Simulation summary

Within hybrid DFT (HSE06), HgZn5S4Te2 in R3 is found to have a calculated largest energy gap near the Fermi level of 1.625 eV and a calculated E$_{LUMO}$ − E$_{HOMO}$ of 1.625 eV.

Be$_{4}$Si$_{4}$SbNAs$_{6}$ in P1 was studied in hybrid DFT (HSE06), where its atomic volume equals 17.8 Å3/atom.

Within DFT-PBEsol, the point defect Mo$_\text{Si}$ (site 5 of 5) in 15R-SiC (dopant: Mo, 5%) (remark: doubtful: the cell isn't fully relaxed) is found to have a calculated largest energy gap near the Fermi level of 0.965 eV and a calculated E$_{LUMO}$ − E$_{HOMO}$ of 0.000 eV. When undoped SiC (15R, R3m) is measured, the band gap is 3.05 eV (indirect, exciton gap).

Within rMS-RPBEl, the point defect Mn$_\text{Hf}$ (14-fold site) in GaHf$_{3}$C in Cmcm (dopant: Mn, 5.56%) (remark: doubtful: the run may have ended in a false, metastable or unconverged electronic or spin state) is found to have a DOS within ~0.4 eV of E$_{F}$ of 0.597 states/eV per atom, a net magnetic moment of the simulation cell (spin only) of 0.001 μ_B and a maximum local spin moment of 0.001 μ_B.

A (100) slab of CrB-type GaLa (8.9 Å slab) was studied in DFT (r2SCAN), where its E$_{vac}$ − E$_{F}$ equals 2.87 eV.

A (10-10) slab of SnAu$_{3}$Sc$_{4}$ in R-3m (6.9 Å slab) was studied in DFT (r2SCAN), where its DOS within ~0.2 eV of E$_{F}$ equals 0.779 states/eV per atom.

Within DFT-PBEsol, Co$_{3}$Si$_{2}$ in C2/m is found to have a DOS within ~0.4 eV of E$_{F}$ of 0.528 states/eV per atom.

Within hybrid DFT (HSE06), CsKNa2TeSe in Pm is found to have an atomic volume of 34.9 Å3/atom.

Within AM05, a (111) film of NbW (about 7 Å thick, with V for the outermost Nb) is found to have an E$_{vac}$ − E$_{F}$ of 3.40 eV.

Within PET-OMat-S (machine-learned potential), a (001) slab of CoHf$_{2}$N$_{2}$ in I4/mmm (5.8 Å slab) is found to have a specific surface energy of 1.31 J/m².

A (100) slab of PdNa$_{2}$Se$_{2}$ in Cmc2$_{1}$ (7.4 Å slab) was studied in hybrid DFT (HSE06), where its calculated lowest direct bandgap equals 1.033 eV.

A neutral Si vacancy in Pt4GeSi in P4/mmm (24-atom cell, from the pure elements) was studied in hybrid DFT (HSE06) (remark: doubtful: it includes the strain energy of another functional's geometry), where its defect formation energy equals 3.48 eV.

A 2D slab of Sr$_{2}$TeBr$_{2}$ in R-3m (3-layer) was studied in TASK (remark: doubtful: the result may owe much to the strain of another method's geometry), where its calculated lowest direct bandgap equals 4.904 eV.

Within hybrid DFT (HSE06), As substituting for O (site 3 of 4) in Bi2Al4O9 in Pbam (1 in 18) (remark: doubtful: it includes the strain energy of another functional's geometry) is found to have a substitutional energy of 7.79 eV.

The (11-20) surface of CdHgTe2 in P3m1 (9.2 Å film) was studied in r²SCAN+rVV10 (remark: doubtful: it includes the strain energy of another functional's geometry), where its specific surface energy equals 0.27 J/m².

Ag$_{6}$Ca$_{5}$Sr in P2/m was studied in optB88-vdW, where its DOS within ~0.4 eV of E$_{F}$ equals 0.678 states/eV per atom.

The point defect Pb$_\text{Al}$ in cubic Laves phase Al$_{2}$La (1 in every 32 substituted) was studied in PET-OMat-S (machine-learned potential), where its substitutional energy equals 0.59 eV.

Cu$_{2}$Y$_{2}$O$_{2}$SeS in Imma was studied in r²SCAN+rVV10 (remark: doubtful: it includes the strain energy of another functional's geometry), where its enthalpy of formation equals -2.27 eV per atom.

A (110) slab of NiTiZr$_{2}$ in P4mm (4.4 Å slab) was studied in DFT-PBEsol, where its calculated band gap equals 0.00 eV.

Within DFT (r2SCAN), Co substituting for Fe in SrAcFeO4 in I4mm (1 in 5) is found to have a lattice parameter a of 3.884 angstrom, a c-axis length of 12.98 angstrom, an average nearest-neighbor distance at the 4-coordinate dopant site of 1.920 angstrom and a per-atom volume change ΔV/V$_{0}$ of -1.143 %.

Cu at the Ni position in BaNiO3 in P63mc (1 in 6) was studied in DD-RSH-CAM (remark: doubtful), where its calculated largest energy gap near the Fermi level equals 1.023 eV.

Within hybrid DFT (HSE06), the (001) surface of Au2Pd3Sn2 in C2/m (13.0 Å film) is found to have a calculated band gap of 0.00 eV.

Within DFT (r2SCAN), the point defect V$_\text{Ni}^{×}$ (next to 6 Ni and 6 Pt) in Ni$_{5}$Pt$_{7}$ in P2/m (24-atom host supercell) is found to have an average nearest-neighbor outward relaxation at the defect site of -0.019 angstrom and a maximum host-atom displacement of 0.047 angstrom.

Within LAK, MoV$_{6}$Ge in Pm-3 is found to have a DOS within ~0.4 eV of E$_{F}$ of 0.831 states/eV per atom.